First-principles data

HSE06 predicts that YCoGe2 [Cmcm] (remark: not checked against measurements; this method has a lower state, which isn't used) has a ballistic conductance per unit area across the (001) plane of 0.704 ×10¹⁵ S/m², a ballistic conductance per unit area across the (100) plane of 0.593 ×10¹⁵ S/m², a ballistic conductance per unit area across the (010) plane of 0.293 ×10¹⁵ S/m², a ballistic conductance per unit area across the (110) plane of 0.582 ×10¹⁵ S/m², a ballistic conductance per unit area across the (101) plane of 0.647 ×10¹⁵ S/m² and a ballistic conductance per unit area across the (011) plane of 0.687 ×10¹⁵ S/m².
RPBE predicts that TiRuP [P-62m] (remark: not checked against measurements; the lattice has imaginary phonons at 295 K in one or more functionals) has a ballistic conductance per unit area across the (0001) plane of 0.778 ×10¹⁵ S/m², a ballistic conductance per unit area across the (10-10) plane of 0.315 ×10¹⁵ S/m², a ballistic conductance per unit area across the (11-20) plane of 0.316 ×10¹⁵ S/m², a ballistic conductance per unit area across the (10-11) plane of 0.678 ×10¹⁵ S/m² and an average Sharvin conductance per unit area over all plane orientations of 0.511 ×10¹⁵ S/m².
LAK predicts that YPtGe2 [Immm] (r2SCAN structure, axes a < b < c) has a ballistic conductance per unit area across the (111) plane of 0.315 ×10¹⁵ S/m².
r²SCAN gives LuCu2 [Imma] (remark: not checked against measurements) a ballistic conductance per unit area across the (001) plane of 0.540 ×10¹⁵ S/m², a ballistic conductance per unit area across the (100) plane of 0.776 ×10¹⁵ S/m², a ballistic conductance per unit area across the (010) plane of 0.536 ×10¹⁵ S/m², a ballistic conductance per unit area across the (110) plane of 0.764 ×10¹⁵ S/m², a ballistic conductance per unit area across the (101) plane of 0.727 ×10¹⁵ S/m² and a ballistic conductance per unit area across the (011) plane of 0.542 ×10¹⁵ S/m².
r²SCAN+SOC predicts that α-tungsten monoboride [I4$_{1}$/amd] (remark: not checked against measurements) has a ballistic conductance per unit area across the (001) plane of 0.543 ×10¹⁵ S/m², a ballistic conductance per unit area across the (100) plane of 0.749 ×10¹⁵ S/m², a ballistic conductance per unit area across the (110) plane of 0.719 ×10¹⁵ S/m², a ballistic conductance per unit area across the (101) plane of 0.746 ×10¹⁵ S/m², a ballistic conductance per unit area across the (111) plane of 0.718 ×10¹⁵ S/m² and an average Sharvin conductance per unit area over all plane orientations of 0.689 ×10¹⁵ S/m².